{"compound": "Cd2Zn2Se3Te", "space_group": "C2", "method": "r2SCAN", "electron effective mass [m₀]": 0.10}
{"compound": "monoclinic LiH₃NBr", "space_group": "P2₁, #4", "method": "HSE06+D3", "electron effective mass [m₀]": 0.44}
{"compound": "C2H6Se6", "space_group": "P21/c", "system": "-1.5% uniaxial strain along [010]", "method": "HSE06+D3", "electron effective mass [m₀]": 1.78}
{"compound": "ScSbSe3", "system": "sheet, -0.8% biaxial strain in its plane", "method": "LDA", "electron effective mass [m₀]": 0.18}
{"compound": "tetragonal Cd₃MgTe₄", "space_group": "I-42m, #121", "system": "-1.5% (110) biaxial strain", "method": "r2SCAN", "electron effective mass [m₀]": 0.13}
{"compound": "monoclinic AlCoCl₆", "space_group": "C2/m, #12", "method": "r²SCAN+rVV10", "remark": "doubtful", "electron effective mass [m₀]": 5.73}
{"compound": "PbZrSn2O7", "space_group": "P21/m", "method": "PBEsol", "remark": "doubtful", "electron effective mass [m₀]": 0.85}
{"compound": "tetragonal Zn₂SeS", "space_group": "P-4m2, #115", "method": "LDA", "electron effective mass [m₀]": 0.13}
{"compound": "monoclinic C₂H₁₀BN", "space_group": "P2₁/c, #14", "system": "1.5 GPa", "method": "PBEsol+D3(BJ)", "electron effective mass [m₀]": 1.96}
{"compound": "SrTiIrAl", "space_group": "F-43m", "method": "PBEsol", "remark": "doubtful: the gap is so narrow that the bands may be inverted", "electron effective mass [m₀]": 0.29}
{"compound": "hexagonal BaKAs", "space_group": "P-62m, #189", "system": "fixed KBaSb cell", "method": "MS2", "electron effective mass [m₀]": 0.15}
{"compound": "monoclinic silicon diselenide (SiSe₂)", "space_group": "P2₁/c, #14", "method": "r2SCAN", "electron effective mass [m₀]": 0.93}
{"compound": "orthorhombic GaAl₂YN₄", "space_group": "Cmmm, #65", "system": "fixed ScAl₂GaN₄ cell", "method": "HSE06", "electron effective mass [m₀]": 0.41}
{"compound": "orthorhombic CdMg₃CsP₃", "space_group": "Pmm2, #25", "method": "r2SCAN", "electron effective mass [m₀]": 0.36}
{"compound": "4H-germanium carbide", "system": "-4.5% axial strain in the [0001] direction", "method": "r²SCAN+D3(BJ)-ATM", "electron effective mass [m₀]": 0.33}
{"compound": "monoclinic Ag₂BeSiS₄", "space_group": "C2, #5", "system": "ordered C2 structure", "method": "PBEsol", "electron effective mass [m₀]": 0.35}
{"compound": "Tl2TeO4", "space_group": "I4/mmm", "method": "HSE06", "electron effective mass [m₀]": 0.72}
{"compound": "rhombohedral ZnMgSSe", "space_group": "R3m, #160", "method": "PBEsol", "electron effective mass [m₀]": 0.16}
{"compound": "monoclinic C₂N₂O₆Se₂", "space_group": "C2/c, #15", "method": "r²SCAN+D3(BJ)", "electron effective mass [m₀]": 0.90}
{"compound": "rhombohedral MoSc₆O₁₂", "space_group": "R-3, #148", "method": "LDA", "remark": "doubtful", "electron effective mass [m₀]": 3.89}
{"compound": "B8 magnesium telluride", "system": "+1% axial strain in the [1-100] direction", "method": "r2SCAN", "electron effective mass [m₀]": 0.29}
{"compound": "tetragonal Zn₄SSe₂Te", "space_group": "I-42m, #121", "method": "SCAN+rVV10", "electron effective mass [m₀]": 0.13}
{"compound": "orthorhombic ReRb₃O₄", "space_group": "Imm2, #44", "method": "PBEsol", "electron effective mass [m₀]": 2.12}
{"compound": "trigonal cesium hexafluoromanganate(IV) (Cs₂MnF₆)", "space_group": "P-3m1, #164", "system": "-2% (0001) biaxial strain", "method": "r2SCAN", "electron effective mass [m₀]": 4.87}
{"compound": "tetragonal SnCs₂Cl₂At₂", "space_group": "I4/mmm, #139", "method": "SCAN", "electron effective mass [m₀]": 0.29}
{"compound": "monoclinic TlAgRb₂F₆", "space_group": "C2/m, #12", "system": "+2% axial strain in the [100] direction", "method": "r2SCAN", "electron effective mass [m₀]": 0.54}
{"compound": "trigonal AlAgBaF₆", "space_group": "P312, #149", "system": "6 GPa", "method": "r2SCAN", "electron effective mass [m₀]": 0.60}
{"compound": "SOI2", "space_group": "P21/m", "method": "rev-vdW-DF2", "electron effective mass [m₀]": 0.59}
{"compound": "bromoform (CHBr₃)", "space_group": "P6₃, #173", "system": "8 GPa", "method": "r2SCAN", "electron effective mass [m₀]": 0.71}
{"compound": "MgLi2SiTe4", "space_group": "I-42m", "method": "SCAN", "electron effective mass [m₀]": 0.38}
{"compound": "trigonal RhCoAgF₆", "space_group": "P312, #149", "method": "AM05+U", "remark": "doubtful", "electron effective mass [m₀]": 3.13}
{"compound": "triclinic KSeO₄", "space_group": "P-1, #2", "system": "+2.25% axial strain in the [100] direction", "method": "r2SCAN", "remark": "doubtful: it relaxed to a cell whose proportions differ from the given one's by over 8%", "electron effective mass [m₀]": 1.67}